Within r2SCAN+U+rVV10, VPbTl<sub>2</sub>Cl<sub>6</sub> (P-1) is found to have a nearest neighbours (V–Cl) of 2.48 Å, a nearest neighbours (Pb–Cl) of 2.84 Å and a nearest neighbours (Tl–Cl) of 3.20 Å.
Within r2SCAN, YMgPd4Sn2 (R-3m) is found to have a nearest neighbours (Mg–Pd) of 2.66 Å, a nearest neighbours (Pd–Sn) of 2.78 Å and a nearest neighbours (Y–Pd) of 2.95 Å.
Within r2SCAN, Al<sub>3</sub>FeSc<sub>3</sub>Ge<sub>2</sub> (P-62m) is found to have a nearest neighbours (Fe–Al) of 2.52 Å, a nearest neighbours (Al–Ge) of 2.62 Å and a nearest neighbours (Sc–Fe) of 2.71 Å.
Within r2SCAN+rVV10, SnInSb (R3m) is found to have a nearest neighbours (Sn–Sb) of 2.96 Å and a nearest neighbours (In–Sb) of 3.09 Å.
Within r2SCAN, PtZr<sub>2</sub>Hf (P4/mmm) is found to have a nearest neighbours (Zr–Pt) of 2.89 Å and a nearest neighbours (Hf–Zr) of 3.09 Å.
Within r2SCAN+rVV10, BaSn3S4 (Pm) is found to have a nearest neighbours (Sn–S) of 2.52 Å and a nearest neighbours (Ba–S) of 3.11 Å.
HfCe<sub>3</sub>Rb<sub>3</sub>S<sub>8</sub> (R-3m) was studied in r2SCAN+rVV10, where its nearest neighbours (Hf–S) equals 2.59 Å, its nearest neighbours (Ce–S) equals 2.83 Å and its nearest neighbours (Rb–S) equals 3.32 Å.
Within r2SCAN+U, chromium vanadate (CrVO<sub>4</sub>) (Pmn2<sub>1</sub>) is found to have a nearest neighbours (V–O) of 1.73 Å and a nearest neighbours (Cr–O) of 1.94 Å.
FeFr<sub>2</sub>S<sub>2</sub> (Ibam) was studied in r2SCAN+rVV10, where its nearest neighbours (Fe–S) equals 2.36 Å and its nearest neighbours (Fr–S) equals 3.46 Å.
Within r2SCAN+rVV10, Ca<sub>2</sub>SbSe (C2/m) is found to have a nearest neighbours (Ca–Se) of 2.91 Å and a nearest neighbours (Ca–Sb) of 3.21 Å.
Within r2SCAN, Ca3ZrNb2N6 (C2/m) is found to have a nearest neighbours (Nb–N) of 2.19 Å, a nearest neighbours (Zr–N) of 2.24 Å and a nearest neighbours (Ca–N) of 2.41 Å.
Mg2PdAu4Zn (P4/mmm) was studied in r2SCAN, where its nearest neighbours (Au–Zn) equals 2.76 Å, its nearest neighbours (Mg–Au) equals 2.76 Å and its nearest neighbours (Pd–Au) equals 2.85 Å.
InZr<sub>2</sub>Sc (Cmcm) was studied in r2SCAN, where its nearest neighbours (Sc–Zr) equals 3.11 Å and its nearest neighbours (Sc–In) equals 3.15 Å.
Within r2SCAN, Au<sub>5</sub>Ca<sub>4</sub>Ge<sub>3</sub> (Cm) is found to have a nearest neighbours (Au–Ge) of 2.57 Å, a nearest neighbours (Au–Au) of 2.76 Å and a nearest neighbours (Ca–Au) of 3.02 Å.
Within r2SCAN, PdSrP (I4<sub>1</sub>md) is found to have a nearest neighbours (Pd–P) of 2.41 Å and a nearest neighbours (Sr–Pd) of 3.20 Å.
Within r2SCAN, AuNaS<sub>4</sub>O<sub>14</sub> (P2<sub>1</sub>/c) is found to have a nearest neighbours (S–O) of 1.42 Å, a nearest neighbours (Au–O) of 2.00 Å and a nearest neighbours (Na–O) of 2.35 Å.